crystal  symmetry  system  method  remark  result
triclinic Ag2CuPO4  P1, triclinic  -  DFT-r2SCAN  -  hull distance 67 meV/atom; cohesive energy of the solid 4.30 eV atom⁻¹; volumetric mass density 6.10 g/cc
orthorhombic ordered Mg0.5Zn0.5O  Pmc2_1, orthorhombic  oxygen 1s core state  DFT-HSE06  -  core-level binding energy referenced to the VBM 526.74 eV
monoclinic BaFeCr2O8  C2/m, monoclinic  -  r²SCAN+U and HSE06  -  high-frequency relative permittivity 5.09; ionic contribution to the dielectric constant 6.73; refractive index (RI) 2.26; birefringence magnitude 0.868; normal-incidence reflectivity from ε_∞ 0.149; electronic part of the polarisability (α_el) 25.1 Å³ per formula unit
triclinic ZnInGaTeSe3  P1, triclinic  -  r²SCAN+rVV10  without LO-TO splitting  maximum zone-center phonon frequency (no LO-TO splitting) 241 1/cm